Simulation summary

formula; space group; system; method; mean-field Néel temperature by the force theorem [K]
chromium sesquisulfide; #12; transition: Néel; PBE force theorem, mean field; 315